Computed values

optB88-vdW//r²SCAN+rVV10 run on Ru (0001), bare, reaction Cu(hfac)2 → Cu(hfac)* + hfac* (Cu(hfac)2 = bis(hexafluoroacetylacetonato)copper), 1.57 nm² cell (remark: not checked against measurements) finished: reaction energy with the products still adsorbed, referenced to the separated reactants = -4.06 eV
rev-vdW-DF2//r²SCAN+rVV10 run on amorphous Al2O3 with 7.2 OH per nm², carrying the product of O-H* + Ru(EtCp)(NC4H4) → O-Ru(EtCp)* + pyrrole, reaction Ru(EtCp)* + H2 → RuH* + EtCpH, 1.11 nm² cell (remark: not checked against measurements; one patch of a glass that a learned potential made; the precursor's own reaction is doubtful; the reference surface relaxed to a lower form; the slab has a lower form) finished: net reaction energy with reactants and products at infinite separation = 3.79 eV, ΔE, separated reactants → separated products, annealed surface = 3.24 eV
optB88-vdW//r²SCAN+rVV10 run on aminated monoclinic HfO2(001), with 3.8 bridging NH2 and 3.8 bridging OH per nm², reaction N-H* + RuO4 → N-RuO3(OH)* (with one of the surface's N pulled off it and onto the Ru in the product's settled form), 1.06 nm² cell (remark: not checked against measurements; the slab has a lower form) finished: reaction energy to the adsorbed products relative to the separated reactants (annealed surface) = -0.88 eV
rev-vdW-DF2//r²SCAN+rVV10 run on Ge(100)-(2×1):H with one H per dimer atom, reaction Ge-H* + MoO2Cl2 → Ge-MoO2Cl* + HCl, 1.28 nm² cell (remark: not checked against measurements) finished: reaction energy with the products still adsorbed, referenced to the separated reactants = 0.21 eV, net reaction energy with reactants and products at infinite separation = 0.40 eV, desorption energy E_des of the gas-phase product = 0.19 eV
rev-vdW-DF2//r²SCAN+rVV10 run on clean TiN(100) surface, reaction Mo(cht)(CO)3 → C10H7MoO3* + H* (by C-H scission, on the surface's metal atoms; Mo(cht)(CO)3 = tricarbonyl(cycloheptatriene)molybdenum) at a full inhibitor layer of pyridine (bound by pyridine → C5H4N* + ½ H2; 4.5 per nm²), less one molecule per cell,, 1.78 nm² cell (remark: not checked against measurements; a product has no bond to the surface, and might desorb) finished: reaction energy with the products still adsorbed, referenced to the separated reactants = 0.67 eV
rev-vdW-DF2//r²SCAN+rVV10 run on amorphous WO3 with 4.1 OH per nm² (a model of tungsten's native oxide), carrying the product of Ru(PhEt)(Et-chd) → Ru(PhEt)* + Et-chd, reaction Ru(PhEt)* + H2 → RuH(PhEt)* + H* (with that H on an atom that held the fragment), 1.46 nm² cell (remark: not checked against measurements; its electronic state is in doubt; one patch of a glass that a learned potential made; the precursor's own reaction is doubtful) finished: reaction energy with the products still adsorbed, referenced to the separated reactants = -0.26 eV
r²SCAN+rVV10 run on Cu (111), bare, reaction HfCp(NMe2)3 → C11H22HfN3* + H* (by C-H scission; HfCp(NMe2)3 = (cyclopentadienyl)tris(dimethylamido)hafnium) at a full inhibitor layer of (dimethylamino)dimethyl(octyl)silane (bound by SiMe2(nOct)(NMe2) → SiC12H28N* + ½ H2; 1.3 per nm²), 1.48 nm² cell (remark: not checked against measurements; a product has no bond to the surface, and might desorb; the inhibitors move aside, over an unknown barrier) finished: reaction energy with the products still adsorbed, referenced to the separated reactants = 0.43 eV
rev-vdW-DF2//r²SCAN+rVV10 run on hexagonal-phase La2O3(0001) hydroxylated to 10.0 OH groups/nm², reaction O-H* + Ru(EtCp)2 → O-Ru(EtCp)* + EtCpH (Ru(EtCp)2 = bis(ethylcyclopentadienyl)ruthenium) at a full inhibitor layer of aniline (bound by aniline + OH* → C6H6N* + H2O; 3.3 per nm²), less one molecule per cell,, 1.20 nm² cell (remark: not checked against measurements; other bonds change too; the slab has a lower form; the surface has many forms, and lower ones may exist) finished: reaction energy with the products still adsorbed, referenced to the separated reactants = 1.60 eV, net reaction energy with reactants and products at infinite separation = 1.84 eV
rev-vdW-DF2//r²SCAN+rVV10 run on W (110), bare, reaction C8H20NSi* → CH2* + C7H18NSi* at a full inhibitor layer of (tert-butyl)(dimethylamino)dimethylsilane (bound by SiMe2(tBu)(NMe2) → SiC8H20N* + ½ H2; 2.0 per nm²), 1.48 nm² cell (remark: r2SCAN+rVV10 missed its lab check on layers' densities and losses; the products may lie far above their lowest places) finished: ΔE_rxn to the adsorbed products = 0.06 eV
HSE06-D3(BJ)//r²SCAN+rVV10 run on amorphous Ta2O5 with 4.7 OH per nm², carrying the product of O-H* + Ru(acac)2(CO)2 → O-Ru(acac)(CO)2* + Hacac, reaction Ru(acac)(CO)2* + H2 → RuH(CO)2* + Hacac, 1.27 nm² cell (remark: not checked against measurements; one patch of a glass that a learned potential made; the precursor's own reaction is doubtful; the reference surface relaxed to a lower form; the slab has a lower form) finished: reaction energy with the products still adsorbed, referenced to the separated reactants = 0.08 eV, net reaction energy with reactants and products at infinite separation = 0.83 eV, desorption energy E_des of the gas-phase product = 0.75 eV
optB88-vdW//r²SCAN+rVV10 run on NH2/NH-terminated amorphous Si3N4 (4.3 NH2/nm², 4.3 NH/nm²), reaction [C4H10O3Si]H* + MoCl5 → [C4H10O3Si]MoCl4* + HCl at a full inhibitor layer of butyltrihydroxysilane (bound by Si(nBu)(OH)3 + NH2* → SiC4H11O3* + NH3; 3.4 per nm²), 1.16 nm² cell (remark: not checked against measurements; its edge-sharing tetrahedra may be unusually reactive; one patch of a glass that a learned potential made; the slab has a lower form) finished: reaction energy with the products still adsorbed, referenced to the separated reactants = -0.15 eV, net reaction energy with reactants and products at infinite separation = -0.01 eV
rev-vdW-DF2//r²SCAN+rVV10 run on pristine NiSi(010) in the Pnma setting, where b is the smallest lattice parameter, reaction MoO2Cl2 → MoO2Cl2* (between the inhibitors) at a full inhibitor layer of butanethiol (bound by BuSH → C4H9S* + H*; 4.4 per nm²), less one molecule per cell,, 1.13 nm² cell (remark: not checked against measurements; other bonds change too; the reference layer relaxed to a lower form; the slab has a lower form) finished: reaction energy with the products still adsorbed, referenced to the separated reactants = -1.93 eV
rev-vdW-DF2//r²SCAN+rVV10 run on wurtzite CoO(0001) with 5.7 bridging OH per nm² (a model of cobalt's native oxide), reaction C4H12NSi* + H2 → C4H13NSi + H* at a full inhibitor layer of bis(dimethylamino)dimethylsilane (bound by SiMe2(NMe2)2 + H* → SiC4H12N* + C2H7N; 2.8 per nm²), 1.40 nm² cell (remark: r2SCAN+rVV10 missed its lab check on layers' densities and losses; this method nearly closes the oxide's gap) finished: reaction energy with the products still adsorbed, referenced to the separated reactants = 0.96 eV, net reaction energy with reactants and products at infinite separation = 1.58 eV, desorption energy E_des of the gas-phase product = 0.62 eV
RPBE//r²SCAN+rVV10 run on clean distorted cubic-phase TaN(100), reaction Ru(EtCp)2 → C14H17Ru* + H* (by C-H scission, on the surface's metal atoms; Ru(EtCp)2 = bis(ethylcyclopentadienyl)ruthenium), 1.54 nm² cell (remark: not checked against measurements; a structure isn't fully relaxed; its electronic state is in doubt; the ideal slab's distortion is peculiar to this cell) finished: reaction energy to the adsorbed products relative to the separated reactants (annealed surface) = 0.37 eV
optB88-vdW//r²SCAN+rVV10 run on OH-terminated wurtzite ZnO(0001) with a bridging hydroxyl density of 5.6 nm⁻², reaction C3H9OSi* + H* → C3H10OSi at a full inhibitor layer of (dimethylamino)trimethylsilane (bound by SiMe3(NMe2) + H* → SiC3H9* + C2H7N; 2.8 per nm²), 1.44 nm² cell (remark: r2SCAN+rVV10 missed its lab check on layers' densities and losses; the polar slab has an unscreened field) finished: ΔE_rxn to the adsorbed products = 1.01 eV, reaction energy including product desorption = 2.65 eV, desorption energy E_des of the gas-phase product = 1.64 eV
r²SCAN+rVV10 run on amorphous SiO2 with 4.1 OH per nm², reaction [C8H17O3P]H* + Hf(NMe2)4 → [C8H17O3P]Hf(NMe2)3* + HNMe2 (Hf(NMe2)4 = tetrakis(dimethylamido)hafnium) at a full inhibitor layer of octylphosphonic acid (bound by OctPO3H2 + OH* → PC8H18O3* + H2O; 4.1 per nm²), 1.45 nm² cell (remark: not checked against measurements; a product has no bond to the surface, and might desorb; one patch of a glass that a learned potential made; other bonds change too; the slab has a lower form) finished: net reaction energy with reactants and products at infinite separation = -0.53 eV